According to r²SCAN, rhombohedral Ba2Ca5 (space group No. 166) has an average Ba Bader charge of 0.54 e and an average Ca Bader charge of -0.20 e.
According to r²SCAN, ScF3 (space group Pm-3m) has an average Sc Bader charge of 2.29 e and an average F Bader charge of -0.76 e.
According to r²SCAN, monoclinic Zr4Rh (space group No. 9) has an average Zr Bader charge of 0.54 e and an average Rh Bader charge of -2.17 e.
At the r2SCAN+rVV10 level, Ba4TiAs4 (space group P42/nmc) shows an average Ba Bader charge of 1.33 e, an average Ti Bader charge of 1.42 e and an average As Bader charge of -1.68 e.
At the r²SCAN level, rhombohedral La2CuZn16 (space group No. 160) shows an average La Bader charge of 1.40 e, an average Cu Bader charge of -0.25 e and an average Zn Bader charge of -0.16 e.
At the r²SCAN level, orthorhombic Zr6CoZn5 (space group No. 71) shows an average Zr Bader charge of 1.14 e, an average Co Bader charge of -1.27 e and an average Zn Bader charge of -1.11 e.
According to r2SCAN+U+rVV10, orthorhombic titanium oxybromide (TiOBr) (space group No. 59) has an average Ti Bader charge of 1.97 e, an average O Bader charge of -1.35 e and an average Br Bader charge of -0.62 e.
At the r²SCAN level, VMnCoGa (space group P-43m) shows an average V Bader charge of 0.84 e, an average Mn Bader charge of -0.14 e, an average Co Bader charge of -0.53 e and an average Ga Bader charge of -0.17 e.
According to r²SCAN, ZrTi6Sn6 (space group P6/mmm) has an average Zr Bader charge of 1.33 e, an average Ti Bader charge of 0.92 e and an average Sn Bader charge of -1.14 e.
According to r2SCAN+rVV10, triclinic C7H8Cu2N16 (space group No. 2) has an average Cu Bader charge of 1.11 e, an average C Bader charge of 0.36 e, an average N Bader charge of -0.37 e and an average H Bader charge of 0.14 e.
According to r²SCAN, hexagonal ZrNiP (space group No. 194) has an average Zr Bader charge of 1.74 e, an average Ni Bader charge of -0.58 e and an average P Bader charge of -1.16 e.
At the r²SCAN level, Ti4MoAu3 (space group P4/mmm) shows an average Ti Bader charge of 1.33 e, an average Mo Bader charge of -1.09 e and an average Au Bader charge of -1.41 e.
According to r²SCAN, rhombohedral La6CoPdPt2 (space group No. 146) has an average La Bader charge of 1.11 e, an average Co Bader charge of -1.50 e, an average Pd Bader charge of -1.45 e and an average Pt Bader charge of -1.83 e.
According to r²SCAN, La3CoIn (space group P1) has an average La Bader charge of 0.80 e, an average Co Bader charge of -1.16 e and an average In Bader charge of -1.25 e.
At the r²SCAN level, tetragonal Y5Ir2Zn (space group No. 140) shows an average Y Bader charge of 1.42 e, an average Ir Bader charge of -2.55 e and an average Zn Bader charge of -1.99 e.
According to r²SCAN, Ta2Fe (space group I4/mmm) has an average Ta Bader charge of 0.39 e and an average Fe Bader charge of -0.77 e.
At the r²SCAN level, Y4GaAlO (space group Cmcm) shows an average Y Bader charge of 1.52 e, an average Ga Bader charge of -2.31 e, an average Al Bader charge of -2.23 e and an average O Bader charge of -1.54 e.
At the r2SCAN+rVV10 level, tetragonal AgAuIn2S4 (space group No. 121) shows an average Ag Bader charge of 0.43 e, an average Au Bader charge of 0.18 e, an average In Bader charge of 1.33 e and an average S Bader charge of -0.82 e.
According to r²SCAN, orthorhombic TiTa3W4 (space group No. 71) has an average Ti Bader charge of 1.18 e, an average Ta Bader charge of 0.28 e and an average W Bader charge of -0.50 e.
At the r²SCAN level, orthorhombic Ca(OH)F (space group No. 31) shows an average Ca Bader charge of 1.65 e, an average O Bader charge of -1.37 e, an average H Bader charge of 0.58 e and an average F Bader charge of -0.85 e.
According to r2SCAN+rVV10, orthorhombic LiTeI4 (space group No. 66) has an average Li Bader charge of 0.91 e, an average Te Bader charge of 0.60 e and an average I Bader charge of -0.38 e.
According to r2SCAN+rVV10, Tl8SnO6 (space group R-3) has an average Tl Bader charge of 0.61 e, an average Sn Bader charge of 2.47 e and an average O Bader charge of -1.22 e.
At the r²SCAN level, rhombohedral Zr2BSe (space group No. 166) shows an average Zr Bader charge of 1.71 e, an average B Bader charge of -2.12 e and an average Se Bader charge of -1.30 e.
At the r2SCAN+rVV10 level, orthorhombic RbLiNpSe3 (space group No. 63) shows an average Rb Bader charge of 0.82 e, an average Li Bader charge of 0.86 e, an average Np Bader charge of 1.91 e and an average Se Bader charge of -1.19 e.
According to r²SCAN, hexagonal KTaSi3O9 (space group No. 188) has an average K Bader charge of 0.91 e, an average Ta Bader charge of 3.16 e, an average Si Bader charge of 3.34 e and an average O Bader charge of -1.56 e.
At the r²SCAN level, monoclinic Ca3CuAu3 (space group No. 12) shows an average Ca Bader charge of 1.41 e, an average Cu Bader charge of -0.26 e and an average Au Bader charge of -1.32 e.
According to r2SCAN+rVV10, monoclinic In3Se4 (space group No. 12) has an average In Bader charge of 1.12 e and an average Se Bader charge of -0.84 e.
At the r²SCAN level, cubic NiRh5S8 (space group No. 216) shows an average Ni Bader charge of 0.54 e, an average Rh Bader charge of 0.55 e and an average S Bader charge of -0.41 e.
According to r²SCAN, Ca2Zn2Al3 (space group C2/m) has an average Ca Bader charge of 1.31 e, an average Zn Bader charge of -1.20 e and an average Al Bader charge of -0.07 e.
At the r2SCAN+rVV10 level, tetragonal Rb2KZnCl5 (space group No. 140) shows an average Rb Bader charge of 0.85 e, an average K Bader charge of 0.90 e, an average Zn Bader charge of 1.15 e and an average Cl Bader charge of -0.75 e.
According to r²SCAN, monoclinic La8RuIn2 (space group No. 12) has an average La Bader charge of 0.72 e, an average Ru Bader charge of -2.14 e and an average In Bader charge of -1.79 e.
According to r²SCAN, tetragonal Cs2TlTiOF5 (space group No. 107) has an average Cs Bader charge of 0.91 e, an average Tl Bader charge of 0.86 e, an average Ti Bader charge of 2.39 e, an average O Bader charge of -1.10 e and an average F Bader charge of -0.80 e.